Computed values

HfZrO4 [Pc], F on O's site next to interstitial O, an ordered alloy
functional: r2SCAN
remark: the host may rearrange around F_O–O_i(-3)
binding energy (positive if they attract) (F_O(-1) + O_i(-2) → F_O–O_i(-3)): 1.07 eV

CuC2N3 [#63], cadmium at the copper position, in equilibrium with the phases into which the crystal would decompose
functional: r²SCAN+rVV10 with HSE06 band edges
formation energy with Fermi level at valence band top (charge +1): -1.19 eV
formation energy with Fermi level at valence band top (charge 0): 1.07 eV
formation energy with Fermi level at valence band top (charge -1): 4.02 eV

CsHoCdTe3 [#63], manganese at the holmium position
functional: DD-RSH-CAM
remark: 4f levels left out
transition level above valence band (0/-1): 0.32 eV
transition level below conduction band (0/-1): 2.22 eV

Cu2MgO4 [#88], (211)-oriented surface, top layer Cu, then O
functional: r2SCAN
work function: 5.87 eV